DFT results

We ran HSE06@PBE on Ga2AlP3 (P3m1) and found that its calculated widest band gap in the vicinity of the Fermi level is 2.164 eV and its calculated HOMO-LUMO gap is 2.164 eV.